According to harmonic transition-state theory on RPBE//rev-vdW-DF2, HCHO* dissociation to CH2* + O* at the (10-15) surface of ruthenium has a log₁₀ of the forward rate constant k_f (s⁻¹) at 200 °C of 2.4, a log₁₀ of the forward rate constant k_f (s⁻¹) at 300 °C of 4.2, a log₁₀ of the forward rate constant k_f (s⁻¹) at 400 °C of 5.4, a log10 of the backward rate constant in site⁻¹ s⁻¹ at 300 °C and unit coverages of -3.1 and a log10 of the fraction of gas-phase collisions with the surface that lead to reaction at 300 °C of -2.4. At the harmonic transition-state theory on optB88-vdW//rev-vdW-DF2 level, the surface reaction between N(CH3)2* and NH3* giving HN(CH3)2* and NH2* on molybdenum (110) (remark: the same calculation in rev-vdW-DF2 missed its lab check on barriers) shows a log10 of the forward rate constant in s⁻¹ at 200 °C, per site at unit coverages of 5.2, a log10 of the forward rate constant in s⁻¹ at 300 °C, per site at unit coverages of 6.4, a log10 of the forward rate constant in s⁻¹ at 400 °C, per site at unit coverages of 7.3 and a log10 of the backward rate constant in site⁻¹ s⁻¹ at 300 °C and unit coverages of 6.5.